Simulation summary

Crystal & Symmetry & Functional & Result \\
\hline
C$_{15}$H$_{18}$N$_2$O & P1 & r²SCAN+rVV10 & occupation n_2p per N atom 3.4; DOS-weighted average of E − E$_{VBM}$ over occupied N 2p states -4.99 eV \\
IrGaBaO$_6$ & P312 & r2SCAN meta-GGA & occupation n_5p per Ba atom 5.9; DOS-weighted average of E − E$_{VBM}$ over occupied Ba 5p states -10.81 eV; occupation n_4s per Ga atom 0.5; DOS-weighted average of E − E$_{VBM}$ over occupied Ga 4s states -5.65 eV; occupation n_4p per Ga atom 0.7; DOS-weighted average of E − E$_{VBM}$ over occupied Ga 4p states -4.24 eV \\
Zn$_2$Mg$_{10}$Ba & Fmmm & r2SCAN meta-GGA & occupation n_5p per Ba atom 6.0; occupied Ba 5p band centre relative to E$_F$ -13.60 eV; occupation n_3d per Zn atom 10; occupied Zn 3d band centre relative to E$_F$ -7.41 eV \\
ordered Ta$_{0.5}$Nb$_{0.5}$P & Imm2 & r2SCAN meta-GGA & occupation n_5d per Ta atom 4.1; occupied Ta 5d band centre relative to E$_F$ -3.08 eV; occupation n_4d per Nb atom 4.4; occupied Nb 4d band centre relative to E$_F$ -2.94 eV; occupation n_3p per P atom 3.6; occupied P 3p band centre relative to E$_F$ -4.14 eV \\